ScNbO4 (Cmc2_1), +1.6% biaxial strain in the (001) plane by GGA-PBEsol (remark: without LO-TO splitting) -> highest optical phonon frequency at Γ 933 cm^-1
Hf2TiC3 (I4/mmm) by HSE06 hybrid DFT -> computed bandgap energy 0.0 eV
Zr2Ta2Au (I4/mmm) by DFT-LDA -> E_f -0.2 eV per atom
LiNbSO6 (R3) by HSE06 hybrid DFT -> computed bandgap energy 3.8 eV
RbSrMg4 (F-43m), on the lattice of BaSrMg4 by mBEEF -> computed bandgap energy 0.0 eV
rhombohedral perovskite LaCuO3, +1.2% uniaxial strain along [0001] by PET-OMat-S (machine-learned potential) -> strain energy per atom 0.944 meV atom⁻¹, uniaxial normal stress (compression negative) 2.117 GPa
SnZrCl6 (R-3) by G0W0+BSE -> index of refraction at 589 nm (excitons included) 2.257
CdZn3Te4 (R3m) by r2SCAN meta-GGA -> static dielectric constant ε0 11
ferroelectric orthorhombic ZrO2, +1.2% shear strain between [001] and [010] by TASK -> computed bandgap energy 5.1 eV; vs lab value: unstrained ZrO2 (phase not stated): band gap = 5.8 eV (indirect)
half-Heusler MgPtSb, +1% biaxial strain in the (110) plane by GGA-PBEsol -> electronic DOS in a window of about ±0.2 eV centered on the Fermi energy 0.415 states/eV per atom, avg. Fermi velocity vF 7.833 10⁵ m/s, strain energy per atom 1.848 meV atom⁻¹, average in-plane stress (tensile positive) 1.389 GPa
2H-NbSe2 (P63/mmc) by RPA@PBEsol (remark: doubtful: it includes the strain energy of another functional's geometry) -> E_f -0.9 eV per atom
Rh2B3 (P6_3/mmc) by PET-OMat-S (machine-learned potential) -> min. optical phonon freq. at Γ (imag. as negative) 87.66 cm^-1